Computed values

Crystal  Symmetry  Case  Functional  Remark  Result
amorphous In-Ga oxide (In:Ga = 1:1)  -  Ga atom (bonded to 4 O; 3.79 Å from the defect) at an O vacancy holding two H (charge +2; as one H on metal and a hydroxyl; the missing O was bonded to 1 In and 2 Ga; nearest metals Ga at 1.8 Å, Ga at 1.9 Å, In at 2.4 Å, Ga at 3.4 Å and In at 3.8 Å)  HSE06 on r2SCAN geometries  such values missed their lab check; a learned potential made the glass  gallium-71 quadrupolar coupling C_Q 7.9 MHz
uncovered (0001) face of ruthenium  -  C atom (in C14H16Ru; bonded to 2 C and Ru, and to 2 Ru of the surface) of reacted Ru(EtCp)2 (split into C14H16Ru (on Ru) and 2 × H (on Ru)), surface coverage 0.99 nm⁻²  RPBE ΔSCF on r2SCAN+rVV10 geometries  its lab check passed, but had no case like this; other products may be lower  C 1s BE (vs. EF, one-point calibration to experiment) 284.32 eV
initially bare MgO(100) surface at HBr coverage of 5.7 nm⁻²  -  reaction HBr(g) → HBr(surface, split or whole), surface unit cell of 1.41 nm²  (RPA+rSE)@PBEsol//r2SCAN+rVV10  not checked against measurements; a rebuilt layer, which a real surface needn't reach  ΔEr averaged over coverage from 0 to this value -1.19 eV
Ti  P63/mmc  O trapped at a vacancy, O next to 5 Ti, including the vacancy's formation, O taken from H2O with release of H2  PBEsol on rescaled r2SCAN geometries  not checked against measurements; a site further from the vacancy may bind it more  energy of solution ΔE_sol (ZPE not included) -0.94 eV; ΔE_sol (with r2SCAN ZPE correction) -1.16 eV
amorphous indium zinc oxide with an atomic In:Zn ratio of 1:5  -  O atom (of a hydroxyl; neighbours Zn at 2.01 Å (which has 4 O), Zn at 2.08 Å (5 O), In at 2.25 Å (5 O); H at 0.991 Å; 0.99 Å from the defect) at interstitial H (charge +1; as a hydroxyl; nearest metals Zn at 2.4 Å, In at 2.8 Å, Zn at 2.8 Å, Zn at 2.8 Å and In at 2.9 Å)  DFT-r2SCAN  such values missed their lab check; a learned potential made the glass; includes a lasting rearrangement of the glass  ¹⁷O QCC (C_Q) -4.64 MHz; asymmetry ηQ of the quadrupole coupling tensor 0.26
cubic Y2O3  Ia-3  Nb on Y's site, on the 8a site with 6 O neighbours at a mean 2.28 Å  DFT-HSE06  less sure for a partly filled d or f shell; the host's gap may be too narrow  (2+/+) defect level above the top of the valence band 3.61 eV; (2+/+) defect level below the bottom of the conduction band 2.04 eV; (+/0) defect level above the top of the valence band 4.47 eV; (+/0) defect level below the bottom of the conduction band 1.18 eV; (0/-) defect level above the top of the valence band 5.05 eV; (0/-) defect level below the bottom of the conduction band 0.61 eV
amorphous InGaZnO4 (cooled at 270 K/ps)  -  O atom (bonded to 2 In, 1 Ga and 1 Zn; 3.15 Å from the defect) at an O vacancy holding two H (charge +2; as one H on metal and a hydroxyl; the missing O was bonded to 2 In and 1 Ga; nearest metals Ga at 1.8 Å, In at 2.4 Å, Zn at 2.9 Å, In at 3.0 Å and In at 3.7 Å)  DFT-r2SCAN  such values missed their lab check; a learned potential made the glass; the sign means little, as η is near 1  ¹⁷O QCC (C_Q) -2.07 MHz; asymmetry ηQ of the quadrupole coupling tensor 0.92
SrIrIn4  Pmma  r2SCAN-relaxed structure, b < c < a  r2SCAN + spin-orbit coupling  -  resistivity–mean free path product for transport along a, constant-λ approximation 46.2 ×10⁻¹⁶ Ω m²; (ρ₀λ)_b, constant mean free path 21.4 ×10⁻¹⁶ Ω m²; resistivity–mean free path product for transport along c, constant-λ approximation 40.3 ×10⁻¹⁶ Ω m²; ρλ product (constant mean free path, from the direction-averaged conductivity) 32.2 ×10⁻¹⁶ Ω m²